r2SCAN run on CaAuSb (P6₃mc, hexagonal), (101̄0) facet, 8.1 Å slab finished: mean nearest-neighbour (NN) spacing = 2.801 Å, height difference between the highest and lowest nuclei in the film = 6.617 Å, minimum interatomic distance = 2.633 Å
r2SCAN run on Ti₂NbRh₃ (P4/mmm, tetragonal), (110) facet, 8.2 Å slab finished: mean nearest-neighbour (NN) spacing = 2.572 Å, height difference between the highest and lowest nuclei in the film = 6.732 Å, minimum interatomic distance = 2.444 Å
r2SCAN run on YAgSn (P6₃mc, hexagonal), (101̄0) facet, 12.1 Å slab finished: mean nearest-neighbour (NN) spacing = 2.893 Å, height difference between the highest and lowest nuclei in the film = 10.94 Å, minimum interatomic distance = 2.790 Å
PBEsol run on Pb₈Te, (001)-oriented film, thickness ≈ 10 Å, Sr substituted for the outermost Pb finished: mean nearest-neighbour (NN) spacing = 3.171 Å, z_max − z_min of the atomic positions = 10.05 Å, substituent–host NN distance in the slab = 3.204 Å
r2SCAN run on ZrAuGa (P63mc), (11-20) surface, 8.7 Å film finished: mean nearest-neighbour (NN) spacing = 2.681 Å, height difference between the highest and lowest nuclei in the film = 7.003 Å, minimum interatomic distance = 2.514 Å
PBEsol run on Co₂NiAl (I4̄m2, tetragonal), (100) facet, 3.6 Å slab finished: mean nearest-neighbour (NN) spacing = 2.343 Å, height difference between the highest and lowest nuclei in the film = 2.246 Å, minimum interatomic distance = 2.306 Å
r2SCAN run on LaScC (Pmmn, orthorhombic), (010) facet, 9.2 Å slab finished: mean nearest-neighbour (NN) spacing = 2.337 Å, height difference between the highest and lowest nuclei in the film = 7.079 Å, minimum interatomic distance = 2.188 Å
r2SCAN run on NiAu₄Sn₁₀ (R3̄m, rhombohedral), (101̄1) facet, 7.9 Å slab finished: mean nearest-neighbour (NN) spacing = 2.698 Å, height difference between the highest and lowest nuclei in the film = 6.755 Å, minimum interatomic distance = 2.573 Å